DFT-PBEsol run on Pt2Al3 (P-3m1), Pt on Al's site paired with one Al vacancy (remark: not checked against measurements; its lowest form is 2 × Al vacancy plus Pt interstitial) finished: binding energy (positive if they attract) (2 × Al vacancy and Pt interstitial) = 0.72 eV
DFT-r2SCAN run on Mo5Si3 (I4/mcm), Si on Mo's site paired with one Mo vacancy (remark: not checked against measurements) finished: binding energy (positive if they attract) (Mo vacancy and Si on Mo's site) = -0.22 eV
DFT-HSE06 run on nearest-neighbor N_Se–N_Se pair on opposite sides of a free-standing 2H-WSe2 monolayer (remark: not checked against measurements) finished: binding energy (positive if they attract) (between neutral defects) = 0.16 eV
r2SCAN+rVV10 run on Ta on Mo's site beside an adatom of H in free-standing monolayer 2H-MoS2 (remark: the same atoms are lower as another defect; not checked against measurements) finished: binding energy (positive if they attract) (between neutral defects) = 1.45 eV
DFT-PBEsol run on purple plague (AuAl2) (Fm-3m, No. 225), Au_Al–V_Al defect complex (remark: not checked against measurements) finished: binding energy (positive if they attract) (Al vacancy and Au on Al's site) = 0.04 eV
DFT-HSE06 run on h-BN (monolayer, freestanding) with C_B and an adjacent H adatom (remark: not checked against measurements) finished: binding energy (positive if they attract) (between neutral defects) = 3.59 eV
DFT-r2SCAN run on AlIr (Pm-3m, No. 221), Ir_Al–V_Al defect complex (remark: not checked against measurements; pairs of vacancies form at almost no cost in this crystal) finished: binding energy (positive if they attract) (Al vacancy and Ir on Al's site) = -0.15 eV
r2SCAN+rVV10 run on Mn on W's site beside an adatom of H in free-standing monolayer 2H-WS2 (remark: not checked against measurements) finished: binding energy (positive if they attract) (between neutral defects) = 1.60 eV
RPBE run on Al3Ru2 (I4/mmm, No. 139), Ru_Al–V_Al defect complex (remark: not checked against measurements; its lowest form is Ru vacancy plus 2 × Ru on Al's site; uses lower magnetic states in which it wasn't relaxed) finished: binding energy (positive if they attract) (Ru vacancy and 2 × Ru on Al's site) = 2.29 eV
DFT-r2SCAN run on Rh2Si (Pnma, No. 62), Si_Rh–V_Rh defect complex (remark: not checked against measurements) finished: binding energy (positive if they attract) (Rh vacancy and Si on Rh's site) = 0.31 eV
DFT-r2SCAN run on Al3Lu (Pm-3m, No. 221), Al_Lu–V_Lu defect complex (remark: not checked against measurements) finished: binding energy (positive if they attract) (Lu vacancy and Al on Lu's site) = 0.03 eV
r2SCAN+rVV10 run on H-adatom–Mo-vacancy complex in a free-standing 2H-MoSe2 monolayer (remark: not checked against measurements) finished: binding energy (positive if they attract) (between neutral defects) = 2.07 eV
DFT-PBEsol run on Al3Ni2 (P-3m1, No. 164), Al_Ni–V_Ni defect complex (remark: not checked against measurements) finished: binding energy (positive if they attract) (Ni vacancy and Al on Ni's site) = 0.18 eV
r2SCAN+rVV10 run on vacancy of Hf beside a vacancy of S in free-standing monolayer 1T-HfS2 (remark: not checked against measurements) finished: binding energy (positive if they attract) (between neutral defects) = 3.19 eV
RPBE run on PtAl2 (Fm-3m), Al on Pt's site paired with one Pt vacancy (remark: not checked against measurements) finished: binding energy (positive if they attract) (Pt vacancy and Al on Pt's site) = -0.03 eV
DFT-r2SCAN run on Al2Y (Fd-3m), Al on Y's site paired with one Y vacancy (remark: not checked against measurements) finished: binding energy (positive if they attract) (Y vacancy and Al on Y's site) = -0.08 eV